Calculated properties

BiRbF4 in Pmmn
functional: r2SCAN + SOC
r2SCAN Eg w/ SOC: 4.83 eV

Sn2CaO5 in P-1
functional: r2SCAN + SOC
r2SCAN Eg w/ SOC: 2.50 eV

C7H6FNS in P-1
functional: r2SCAN + SOC
r2SCAN Eg w/ SOC: 2.21 eV

ScNaRb2Br6 in Fm-3m
functional: r2SCAN + SOC
r2SCAN Eg w/ SOC: 3.44 eV

AgLiC2 in P-6m2
functional: r2SCAN + SOC
r2SCAN Eg w/ SOC: 1.50 eV

La2Te2S in Cmc21
functional: r2SCAN + SOC
r2SCAN Eg w/ SOC: 1.39 eV

TlCs3Br4 in P2/c
functional: r2SCAN + SOC
r2SCAN Eg w/ SOC: 3.94 eV

AuBa6P3 in P21/m
functional: r2SCAN + SOC
r2SCAN Eg w/ SOC: 0.17 eV

CaGeTe2 in Pm
functional: r2SCAN + SOC
r2SCAN Eg w/ SOC: 0.93 eV

GaYS3 in Ama2
functional: r2SCAN + SOC
r2SCAN Eg w/ SOC: 2.22 eV

Rb3KAg2As2 in Pm
functional: r2SCAN + SOC
r2SCAN Eg w/ SOC: 1.47 eV

Y2PbBr2 in R-3m
functional: r2SCAN + SOC
r2SCAN Eg w/ SOC: 0.00 eV